When a sheet of rhombohedral MnBi2Se2Te2 (R-3m, #166) (1-layer) is calculated with PW91, the total magnetic moment per atom is 0.7 μB per atom. When Br_Te (site 1 of 2) in trigonal Zr2SSeTe2 (P3m1, #156) (1/8 substitution) is calculated with r2SCAN, the electronic DOS in a window of about ±0.4 eV centered on the Fermi energy is 0.343 states/eV per atom. When ScInTa2O8 (Cm) is calculated with MACE-MPA-0 (machine-learned potential), the enthalpy of formation is -2.8 eV/atom. When trigonal W2Mo2Se6TeS (P3m1, #156) is calculated with PET-OMAD-S+D3(BJ) (machine-learned potential), the shear modulus (VRH average) is 46.95 GPa, the VRH-averaged elastic modulus E is 116.1 GPa, the c11 is 200.3 GPa, the c12 is 55.79 GPa, the c13 is 25.91 GPa and the c33 is 97.19 GPa.